Simulation summary

Task: estimate the HSE06 result for the (101) surface of U2N2Te (I4/mmm) (11.0 Å film).
Answer: maximum atom-resolved spin moment 1.612 μB